Within PBE, Sr₂HfSnO₆ [C2/m] is found to have a shortest bond length from Hf to its first coordination sphere of 2.081 Å and a maximum distance from Hf to its first-shell neighbors of 2.085 Å.
Within r2SCAN, Hf₃C₂N [C2/m] is found to have a shortest bond length from Hf to its first coordination sphere of 2.273 Å and a maximum distance from Hf to its first-shell neighbors of 2.324 Å.